Q: What does r2SCAN meta-GGA give for an In atom (bonded to 5 O; to 6 O without the defect; 2.04 Å from the defect) at an O vacancy (charge 0; the missing O was bonded to 2 In and 1 Ga; nearest metals In at 1.6 Å, Ga at 1.9 Å, In at 2.0 Å, Ga at 3.2 Å and Ga at 3.2 Å) in a-InGaZnO (In:Ga:Zn = 1:3:2) (remark: such values missed their lab check, which had only other elements; a learned potential made the glass; the sign means little, as η is near 1)?
A: The ¹¹⁵In nuclear quadrupole coupling constant (C_Q) is 139 MHz and the electric field gradient asymmetry parameter is 0.91.

Task: estimate the optB88-vdW//rev-vdW-DF2 result for surface-bound NiI on silicon-terminated NiSi₂(111) (remark: the same calculation in rev-vdW-DF2 missed its lab check).
Answer: formation energy referenced to solid Ni and gas-phase HI and H₂ -1.73 eV

Q: What does r2SCAN+rVV10 give for a shorted capacitor of polar (Pca21) HfO2 (001) between N-ended NbN(111) electrodes (8 cation planes thick, rock-salt NbN strained to fit the film, abrupt single-domain model, polarization counted from cubic fluorite, at the interface that the polarization points toward) (remark: not checked against measurements; an electrode reconstructed; the film reconstructed here)?
A: The vertical distance between the outermost film cations and the electrode's surface plane is 2.05 Å, the corrugation of the electrode plane nearest the film is 0.28 Å, the net Bader charge on the half of the electrode adjacent to the interface is -2.88 e/nm², the average net charge on the film's outermost oxygen atoms from Bader analysis is -1.25 e and the height of the film's outermost O atom relative to its last cation plane is 0.38 Å.

Task: estimate the HSE06 hybrid DFT result for N-doped amorphous Ga-Zn-O (one N_O, Ga:Zn = 2:1) (O site with bonds to Ga (1.83, 1.94 Å) and Zn (2.09 Å) before defect formation, εF at the CBM, μ = ½E(N₂) and ½E(O₂)) (remark: a learned potential made the glass; not checked against measurements, and a related check on crystals missed; a single hole may be bound too weakly; one site in one model).
Answer: formation energy of the defect in the 0 charge state 4.84 eV

Q: What does RPBE give for iridium (Ir) (Fm3̄m) ((100) biaxial tension, equal in-plane strains, zero out-of-plane normal stress) (remark: not checked against measurements; in r2SCAN an instability sets in before the peak)?
A: The ideal biaxial strength (first maximum of the true stress) is 34.5 GPa and the biaxial engineering strain at peak stress is 11.1 %.

Task: estimate the r2SCAN meta-GGA result for an In atom (bonded to 5 O; 3.50 Å from the defect) at an O vacancy holding two H (charge +2; as one H on metal and a hydroxyl; the missing O was bonded to 1 In and 2 Ga; nearest metals Ga at 1.8 Å, In at 2.1 Å, Ga at 2.2 Å, In at 3.3 Å and Ga at 3.6 Å) in amorphous ternary oxide containing indium and gallium in a mole ratio of 1 to 2 (remark: not checked against measurements; a learned potential made the glass; the structure isn't a minimum in HSE06; without the cell's charged background, about 0.2 eV higher per unit of positive charge; with the core hole its sign may differ).
Answer: initial-state chemical shift of the In 1s binding energy from its mean in the defect-free film -0.03 eV and initial-state indium 1s core-electron binding energy minus that of the same atom without the defect -0.08 eV

Q: What does r2SCAN + spin-orbit coupling + a Boltzmann size-effect model give for molybdenum (Mo) (single-crystalline, specularity parameter p = 0, average over crystal orientations)?
A: The ρ_film (5 nm, 295 K) is 11.5 uOhm cm, the ρ_film (10 nm, 295 K) is 8.54 uOhm cm, the ρ_film (20 nm, 295 K) is 6.94 uOhm cm and the ρ_film (50 nm, 295 K) is 5.95 uOhm cm.

Q: What does optB88-vdW//PBE0-D3(BJ) give for the gas-phase reaction Al(CH3CH(CH2)CH3)2Cp → Al(CH3CH(CH2)CH3)Cp + CH3CH(CH2)CH3 (remark: not checked against measurements)?
A: The reaction enthalpy at 298 K is 287.8 kJ mol⁻¹.